1. tetragonal Cu2ZnSiTe4(001) covered by orthorhombic barium cerate (010): r2SCAN+rVV10 with HSE06 band edges ΔE_v (BaCeO3 relative to Cu2ZnSiTe4) -1.64 eV, ΔE_c (BaCeO3 relative to Cu2ZnSiTe4) 1.38 eV
2. orthorhombic barium metasilicate (001) covered by hexagonal molybdenum disulfide (0001): r2SCAN+rVV10 with HSE06 band edges ΔE_v (MoS2 relative to BaSiO3) 1.22 eV, ΔE_c (MoS2 relative to BaSiO3) -3.79 eV